Computed values

| Compound | Symmetry | Functional | Result |
|---|---|---|---|
| YPtCuGe2 | I-4m2 | r2SCAN meta-GGA | Re εr at 633 nm wavelength -0.53; imaginary part of the relative permittivity at 633 nm 16 |
| Co2Ni2Pt | C2/m | r2SCAN meta-GGA | theoretical fundamental gap including spin–orbit effects 0.00 eV |